DFT results

A Zn atom (neighbours O at 1.80, 1.89 and 2.10 Å; nearest metal Ga at 2.63 Å; 2.49 Å from the defect) at an O vacancy (charge +2; the missing O was bonded to 2 Ga and 2 Zn; nearest metals Zn at 1.8 Å, Zn at 2.5 Å, Ga at 2.5 Å, Ga at 2.6 Å and Zn at 3.5 Å) in amorphous InGaZnO4 of low density (5.24 g/cm³) was studied in r2SCAN (remark: not checked against measurements; a learned potential made the glass; includes a lasting rearrangement of the glass; without the cell's charged background, about 0.2 eV higher per unit of positive charge; with the core hole its sign may differ), where its initial-state Zn 1s binding-energy shift (relative to its element's mean in the defect-free film) equals 1.12 eV and its initial-state Zn 1s binding-energy shift (relative to the same atom without the defect) equals 1.08 eV.